Calculated properties

[HSE06] Sb5Sr8Te in I-4, Ba(Sr) center (site 1 of 2), 1 out of 16 (remark: doubtful: it includes the strain energy of another functional's geometry): substitution energy = -0.02 eV
[HSE06] AgO2Rb in C2/c, Se(O) center, 1 out of 16: lattice constant a = 7.007 Å, lattice constant b = 9.480 Å, lattice constant c = 5.848 Å, mean distance from the doped site to its 2 nearest neighbours = 2.400 Å, change in volume per atom = 3.769 %
[PBEsol+DMFT] GeMnTa(10-10) slab in P-62m, 5.6 Å thick: theoretical band gap = 0.00 eV
[r2SCAN+rVV10] F6FeV in R-3, Ni(Fe) center, 1 out of 4: theoretical widest gap near the Fermi level = 0.626 eV, theoretical gap between filled and empty levels = 0.000 eV